Calculations on Ag2 Ge1 Hg1 S4 (I-42m) (ε_biax = -1% in the (001) plane) with HSE06 yield a (001) out-of-plane strain of 1.287 %.
With r2SCAN, we obtain for K2 S4 Sn1 Sr1 (I-42m) (ε_biax = -3% in the (001) plane) a (001) out-of-plane strain of 0.891 %.
Calculations on Na3H2At (I4/mmm) (-1% biaxial strain in the (001) plane) with r2SCAN yield a (001) out-of-plane strain of 0.329 %.
Calculations on Co2 Ni1 Ru1 Si8 (P4/mmm) (ε_biax = +2% in the (001) plane) with r2SCAN yield a (001) out-of-plane strain of -3.110 %.
Calculations on infinite-layer SrCuO2 (ε_biax = -1.6% in the (001) plane) with r2SCAN yield a (001) out-of-plane strain of 0.885 %.
Calculations on ordered Mo0.75W0.25O3 (Cm) (ε_biax = -2.4% in the (001) plane) with r2SCAN (remark: doubtful: two programs disagree under PBEsol) yield a (001) out-of-plane strain of 3.864 %.
Calculations on MgHg4STe4 (I-4m2) (+1.5% biaxial strain in the (001) plane) with r2SCAN yield a (001) out-of-plane strain of -2.209 %.
With r2SCAN, we obtain for Cu1 Hf1 Ru1 Si2 (I-4m2) (ε_biax = +1.5% in the (001) plane) a (001) out-of-plane strain of -1.488 %.
With r2SCAN, we obtain for Si1 Ta2 (I4/mcm) (ε_biax = +3% in the (001) plane) a (001) out-of-plane strain of -2.064 %.
Calculations on ordered Sn0.5Ge0.25Si0.25 (P-4m2) (ε_biax = -1% in the (001) plane) with r2SCAN yield a (001) out-of-plane strain of 0.821 %.
Calculations on BSi2As (I-42d) (-0.75% biaxial strain in the (001) plane) with HSE06 yield a (001) out-of-plane strain of 0.483 %.
With r2SCAN, we obtain for LaFeGe3 (I4mm) (-1.5% biaxial strain in the (001) plane) a (001) out-of-plane strain of 1.148 %.
Calculations on Cu1 Li1 Mg1 S4 Sn1 (I-4) (ε_biax = +1% in the (001) plane) with HSE06 yield a (001) out-of-plane strain of -1.283 %.
With r2SCAN, we obtain for LaCoP (I41md) (-0.8% biaxial strain in the (001) plane) a (001) out-of-plane strain of 0.737 %.
With r2SCAN, we obtain for Ag2 Hf1 Li1 Na1 S4 (P-42m) (ε_biax = -2% in the (001) plane) a (001) out-of-plane strain of 1.318 %.
With HSE06, we obtain for Mg1 Se4 Si1 Tl2 (I-42m) (ε_biax = +2% in the (001) plane) a (001) out-of-plane strain of -0.624 %.
Calculations on Cs1 Li1 Mn1 Te2 (I-4m2) (ε_biax = -1.6% in the (001) plane) with HSE06 (remark: not the ground state) yield a (001) out-of-plane strain of 1.238 %.
With r2SCAN, we obtain for Ni8 Sn1 (I4/mmm) (ε_biax = +3% in the (001) plane) a (001) out-of-plane strain of -3.618 %.
With r2SCAN, we obtain for Ba1 Br1 Cl1 H1 (Pm) (ε_biax = -0.5% in the (001) plane) (remark: doubtful: the cell may not be fully relaxed) a (001) out-of-plane strain of 0.602 %.
Calculations on Fe6 Ge1 Zn1 (P4/mmm) (ε_biax = -0.8% in the (001) plane) with r2SCAN yield a (001) out-of-plane strain of 1.155 %.
With HSE06, we obtain for Ag1 Al2 Na1 S4 (I-4) (ε_biax = +1% in the (001) plane) a (001) out-of-plane strain of -1.671 %.
With HSE06, we obtain for BaAg2SiSe4 (I-42m) (+1% biaxial strain in the (001) plane) a (001) out-of-plane strain of -1.373 %.
With HSE06, we obtain for Cs1 H4 K1 Rb2 (P4/mmm) (ε_biax = -3% in the (001) plane) a (001) out-of-plane strain of 1.158 %.
Calculations on Ga1 N3 Sc2 (I4/mmm) (ε_biax = +2% in the (001) plane) with HSE06 yield a (001) out-of-plane strain of -1.479 %.